## monoclinic PoTeCl$_{2}$ (space group C2/m)
r²SCAN+D3(BJ) results
heat of formation: -0.52 eV/atom